1. BaNd2S4 (I-42d): HSE (remark: 4f levels left out) calculated least direct gap 2.93 eV, calculated band gap with spin-orbit coupling 2.74 eV